{"compound": "anatase TiO2", "space_group": "I41/amd", "system": "(101) surface, slab: large", "method": "the study of adsorption in HSE06+D4 (starting from r2SCAN's structures)", "energy of adsorption of OH from the D4-corrected HSE06 hybrid functional [eV]": 2.56}
{"compound": "Fe2Mo3O12(100) surface", "space_group": "Pbcn", "system": "slab: large", "method": "the study of adsorption in HSE06+D4 (starting from r2SCAN's structures)", "energy of adsorption of OH from the D4-corrected HSE06 hybrid functional [eV]": 2.72}
{"compound": "Ta2Mo2O11(0001) surface", "space_group": "R-3m", "method": "the study of adsorption in HSE06+D4 (starting from r2SCAN's structures)", "energy of adsorption of OH from the D4-corrected HSE06 hybrid functional [eV]": 2.69}
{"compound": "AlTaO4(110) surface", "space_group": "I4_1md", "system": "slab: large", "method": "the study of adsorption in HSE06+D4 (starting from r2SCAN's structures)", "energy of adsorption of OH from the D4-corrected HSE06 hybrid functional [eV]": 1.40}
{"compound": "MgNiZrTi3O10(011) surface", "space_group": "P2/m", "system": "slab: large", "method": "the study of adsorption in HSE06+D4 (starting from r2SCAN's structures)", "energy of adsorption of OH from the D4-corrected HSE06 hybrid functional [eV]": 1.32}
{"compound": "CaNdAlO4(010) surface", "space_group": "Cmcm", "method": "the study of adsorption in HSE06+D4 (starting from r2SCAN's structures)", "energy of adsorption of OH from the D4-corrected HSE06 hybrid functional [eV]": 1.39}
{"compound": "ordered Ga1.75Al0.25O3(110) surface", "space_group": "P-1", "method": "the study of adsorption in HSE06+D4 (starting from r2SCAN's structures)", "energy of adsorption of OH from the D4-corrected HSE06 hybrid functional [eV]": 2.15}
{"compound": "KSb3O8(0001) surface", "space_group": "P-3m1", "system": "slab: large", "method": "the study of adsorption in HSE06+D4 (starting from r2SCAN's structures)", "energy of adsorption of OH from the D4-corrected HSE06 hybrid functional [eV]": 2.34}
{"compound": "GaCrO3(100) surface", "space_group": "C2/m", "system": "slab: large", "method": "the study of adsorption in HSE06+D4 (starting from r2SCAN's structures)", "energy of adsorption of OH from the D4-corrected HSE06 hybrid functional [eV]": 1.12}
{"compound": "Nd2GeO5(100) surface", "space_group": "P2_1/c", "method": "the study of adsorption in HSE06+D4 (starting from r2SCAN's structures)", "energy of adsorption of OH from the D4-corrected HSE06 hybrid functional [eV]": 1.85}
{"compound": "FeGa3O6(100) surface", "space_group": "P-1", "system": "slab: large", "method": "the study of adsorption in HSE06+D4 (starting from r2SCAN's structures)", "energy of adsorption of OH from the D4-corrected HSE06 hybrid functional [eV]": 2.25}